Q: What does Stillinger-Weber (force field) give for Hg4Se3Te (Cm, monoclinic) (remark: without LO-TO splitting)?
A: The highest-frequency Γ mode without LO–TO splitting is 211 cm^-1.

Task: estimate the PET-MAD-S 1.6 (machine-learned potential) result for YInAl2N4 (Pmmm, orthorhombic).
Answer: formation energy -0.85 eV per atom

Task: estimate the PBEsol+D3(BJ) result for beta-Sn (I41/amd) (at 3 GPa).
Answer: calculated band gap 0.00 eV
As measured, Sn (I41/amd) at ambient pressure has a band gap of 0 eV (a metal, no gap).

Task: estimate the LDA result for a two-dimensional structure of ZrS2 (+2% in-plane biaxial strain).
Answer: IP 6.64 eV